Calculated properties

Q: What does r2SCAN+rVV10 give for InSe(0001) (P-6m2) on a Ba2ZnN2(101) substrate?
A: The work of separation per unit area is 0.442 J/m², the d_min (film–substrate) is 3.43 Å and the interface dipole (ID) is 2.86 eV.

Q: What does r2SCAN+rVV10 give for LaAlO3(10−14) (rhombohedral perovskite structure) with an Ag(001) overlayer (remark: this method failed a lab check: a work of adhesion's change between two substrates)?
A: The interface separation energy is 0.830 J/m², the adhesion work (no more than twice the surface energy of the metal) is 0.827 J/m² and the contact angle is 111 deg.

Task: estimate the r2SCAN+rVV10 result for P-3m1 SrZn2P2(0001) on P-31m CdAs2O6(10-10).
Answer: work of separation per unit area 0.818 J/m², d_min (film–substrate) 1.65 Å and interface dipole (ID) -1.58 eV

Task: estimate the r2SCAN+rVV10 with HSE06 band edges result for the PbS(111)/BaMg2Sb2(0001) interface.
Answer: valence band offset (film relative to the substrate) -0.0513 eV and conduction band offset (film relative to the substrate) -0.774 eV

Task: estimate the r2SCAN+rVV10 result for Xe(111) on a Sb2Te2Se(0001) substrate.
Answer: work of separation per unit area 0.179 J/m², d_min (film–substrate) 4.43 Å and interface dipole (ID) -0.118 eV

Q: What does r2SCAN+rVV10 give for LiOH(001) on a BiOBr(001) substrate?
A: The work of separation per unit area is 0.169 J/m², the d_min (film–substrate) is 2.53 Å and the interface dipole (ID) is -0.0420 eV.

Task: estimate the r2SCAN+rVV10 result for R-3m KSmS2(10-14) on Fm-3m SrS(100).
Answer: work of separation per unit area 1.07 J/m², d_min (film–substrate) 2.87 Å and interface dipole (ID) 0.383 eV

Q: What does r2SCAN+rVV10 with HSE06 band edges give for Nb3Te4(10-10) on InGa3N4(010) [wurtzite (11-20)] (remark: this method failed a lab check: a barrier's change between two metals on one substrate)?
A: The barrier height ΦBn is 0.452 eV and the barrier height ΦBp is 1.74 eV.

Task: estimate the r2SCAN+rVV10 result for Fddd RuAl2(001) on P-3m1 CaO2H2(0001).
Answer: work of separation per unit area 0.341 J/m², d_min (film–substrate) 2.37 Å and interface dipole (ID) 0.891 eV

Q: What does r2SCAN+rVV10 with HSE06 band edges give for MnPt(110) on Bi2Se3O10(100) (remark: this method failed a lab check: a barrier's change between two metals on one substrate)?
A: The barrier height ΦBn is 2.73 eV and the barrier height ΦBp is 1.96 eV.

Task: estimate the r2SCAN+rVV10 with HSE06 band edges result for Fm-3m MgO(100) on Fm-3m GeTe(100), fit 2.
Answer: valence band offset (film relative to the substrate) -2.17 eV and conduction band offset (film relative to the substrate) 4.24 eV

Q: What does r2SCAN+rVV10 give for GaAs(110) on a rhombohedral CuAlO2(01-12) substrate?
A: The work of separation per unit area is 0.428 J/m², the d_min (film–substrate) is 2.12 Å and the interface dipole (ID) is 0.288 eV.